1. stishovite (SiO2) (P4_2/mnm, tetragonal), (001) surface plane, 6.7 Å film: HSE06@PBE electron affinity χ 4.11 eV [measured: SiO2 (amorphous): electron affinity = 0.9 eV (300 K, approximate)]
2. Y2O3 (Pccn), (010) surface, 18.2 Å film: PBE0@PBE electron affinity χ 1.23 eV [measured: Y2O3 (Ia-3): electron affinity = 1.84 eV]
3. Ga3 In2 P5 (Imm2, orthorhombic), (100) surface plane, 8.0 Å film: PBE electron affinity χ 3.90 eV
4. Ga1 In1 Te2 (P6_3mc, hexagonal), two-dimensional crystal, 1 layer: optB86b-vdW (remark: doubtful) electron affinity χ 4.12 eV
5. Bi1 Cd1 Cl1 S2 (Pnma, orthorhombic), (001) surface plane, 6.3 Å film: PBEsol electron affinity χ 4.38 eV
6. MgZnO2 (P4/mmm), (110) surface, 8.6 Å film: PBE+D3 electron affinity χ 3.42 eV
7. F3 Mg1 Na1 (Pnma, orthorhombic), (001) surface plane, 10.7 Å film: HSE06@PBE electron affinity χ 1.68 eV
8. Cl1 I1 Tl2 (Amm2, orthorhombic), two-dimensional crystal, 1 layer: PBEsol (remark: doubtful) electron affinity χ 2.85 eV
9. ZrGeO4, (001) film, about 11 Å thick: PBE electron affinity χ 3.88 eV
10. In2 S1 Se1 (Pm, monoclinic), two-dimensional crystal, 2 layers: PBE+D3 electron affinity χ 4.71 eV
11. Cd1 Pb1 Te2 (R-3m, rhombohedral), (11-20) surface plane, 6.6 Å film: PBE electron affinity χ 4.38 eV
12. Bi1 Sb1 Se1 Te2 (R3m, rhombohedral), two-dimensional crystal, 1 layer: PBE+D3 (remark: doubtful) electron affinity χ 3.46 eV
13. WSeTe, sheet: PBEsol (remark: doubtful) electron affinity χ 3.98 eV
14. As1 Be1 Li1 (P4/nmm, tetragonal), (100) surface plane, 7.5 Å film: PBE electron affinity χ 2.77 eV
15. B6 C3 S2 Se1, two-dimensional crystal: PBE (remark: doubtful) electron affinity χ 3.49 eV
16. MoSe2, sheet: PBEsol electron affinity χ 3.78 eV
17. SnBiSbTe4 (R3m), sheet, 1 layer: rev-vdW-DF2 electron affinity χ 4.52 eV
18. ScCdInO4 (R3m), (11-20) surface, 6.8 Å film: LDA electron affinity χ 4.27 eV
19. TiSiO4 (Cmmm), (100) surface, 9.4 Å film: PBEsol+U electron affinity χ 6.43 eV
20. orthorhombic CaBr2, (001) surface plane, 8.6 Å film: PBEsol electron affinity χ 2.32 eV
21. chalcopyrite CdSnP2 (I-42d), (110) surface, 6.3 Å film: optB88-vdW electron affinity χ 4.77 eV [measured: CdSnP2 (chalcopyrite, I-42d): electron affinity = 4.41 eV]
22. Pt1 S3 Se3 Sn2 (Cm, monoclinic), two-dimensional crystal, 2 layers: rVV10 (remark: doubtful) electron affinity χ 4.99 eV
23. Hf1 S4 Zr1 (C2/m, monoclinic), two-dimensional crystal, 1 layer: revTPSS electron affinity χ 5.29 eV
24. I1 In2 Sb1 (P6_3mc, hexagonal), two-dimensional crystal, 2 layers: r²SCAN+D3(BJ) (remark: doubtful) electron affinity χ 3.76 eV